Calculated properties

tetragonal Ti1 Zn3 Zr2 in P4/mmm, No. 123 was studied in r2SCAN meta-GGA, where its cell volume per atom equals 17 Å³/atom.
rhombohedral Bi1 Pd1 Sn1 in R3m, No. 160 was studied in r2SCAN meta-GGA, where its cell volume per atom equals 25 Å³/atom.